First-principles data

GaAl3P4 (P-43m), Ag on Al's site, an ordered alloy
functional: DD-RSH-CAM
highest thermodynamically stable charge state: 1 e
lowest stable net charge: -2 e